Computed values

Q: What does HSE06 (relaxed in HSE06) + transition-state theory with r²SCAN prefactors give for hydrogen interstitial (H_i) in a-In-Ga-Zn-O with In:Ga:Zn = 1:1:2 (sample #6, 162 atoms) (remark: a learned potential made the glass; the activation energy is too high, to judge by measurements)?
A: The log₁₀(D / cm² s⁻¹) in charge state +1 at 100 °C is -17.9, the log₁₀(D / cm² s⁻¹) in charge state +1 at 200 °C is -14.3, the log₁₀(D / cm² s⁻¹) in charge state +1 at 300 °C is -11.9 and the log₁₀(D / cm² s⁻¹) in charge state +1 at 400 °C is -10.3.

Task: estimate the DD-PBE0 + transition-state theory with r²SCAN prefactors result for oxygen vacancy in amorphous In–Zn–O (In:Zn = 1:1) (sample #4, 162 atoms) (remark: a learned potential made the glass; not checked against measurements; the highest saddle's energy is only estimated).
Answer: log₁₀(D / cm² s⁻¹) in charge state +2 at 100 °C -20.8, log₁₀(D / cm² s⁻¹) in charge state +2 at 200 °C -16.7, log₁₀(D / cm² s⁻¹) in charge state +2 at 300 °C -14.1 and log₁₀(D / cm² s⁻¹) in charge state +2 at 400 °C -12.2

Q: What does r²SCAN + transition-state theory give for oxygen vacancy in low-density amorphous InGaZnO4 (4.75 g/cm³) (sample #1, 168 atoms) (remark: a learned potential made the glass; not checked against measurements)?
A: The log10 of the effective defect diffusivity in cm²/s at 100 °C, Fermi level at the conduction band minimum, including trapping at charge 0 is -21.2, the log10 of the effective defect diffusivity in cm²/s at 200 °C, Fermi level at the conduction band minimum, including trapping at charge 0 is -17.0, the log10 of the effective defect diffusivity in cm²/s at 300 °C, Fermi level at the conduction band minimum, including trapping at charge 0 is -14.3 and the log10 of the effective defect diffusivity in cm²/s at 400 °C, Fermi level at the conduction band minimum, including trapping at charge 0 is -12.5.

Task: estimate the HSE06 (relaxed in HSE06) + transition-state theory with r²SCAN prefactors result for oxygen vacancy in amorphous Ga–Zn–O (Ga:Zn = 1:1) (sample #1, 162 atoms) (remark: a learned potential made the glass; not checked against measurements).
Answer: log10 of the effective defect diffusivity in cm²/s at 100 °C, Fermi level at the conduction band minimum, including trapping at charge 0 -28.2, log10 of the effective defect diffusivity in cm²/s at 200 °C, Fermi level at the conduction band minimum, including trapping at charge 0 -22.2, log10 of the effective defect diffusivity in cm²/s at 300 °C, Fermi level at the conduction band minimum, including trapping at charge 0 -18.2 and log10 of the effective defect diffusivity in cm²/s at 400 °C, Fermi level at the conduction band minimum, including trapping at charge 0 -15.5